Simulation summary

formula & space group & case & functional & calculated absolute deviation of the G₀W₀ quasiparticle gap from 2.3 eV [eV] \\
\hline
trigonal ordered Ga$_{0.75}$Al$_{0.25}$Se & #156 & start: r²SCAN & derived from G₀W₀@r²SCAN & 0.06 \\
rhombohedral GaS & #166 & - & derived from G₀W₀@r²SCAN & 0.48 \\
orthorhombic SrCd$_{3}$O$_{4}$ & #65 & - & derived from G₀W₀@r²SCAN & 0.92 \\
InGaSeS & P-3m1 & - & derived from G₀W₀@r²SCAN & 0.45 \\
perovskite SrGeO$_{3}$ & - & start: r²SCAN & derived from G₀W₀@r²SCAN & 0.29 \\
orthorhombic K$_{2}$P$_{3}$ & #69 & - & derived from G₀W₀@r²SCAN & 0.36 \\